* Re-for-Ni substitution in amorphous Ni₆₀Nb₄₀, averaged over the different sites: r²SCAN (remark: a learned potential made the glass) net Bader charge of Re -0.85 e, VB(Re) 18.8 Å^3, magnetic moment of Re 0 μ_B, NN distance around Re 2.45 angstrom